r2SCANh run on Mg6VO8 (Fm-3m) finished: calculated least direct gap = 2.10 eV, density = 3.67 g/cm³, energy above competing phases = 27 meV/atom
r2SCAN+rVV10 run on HfWO4 (C2/m) finished: density = 10.39 g/cm³, energy above competing phases = 143 meV/atom, cohesive energy = 7.28 eV/atom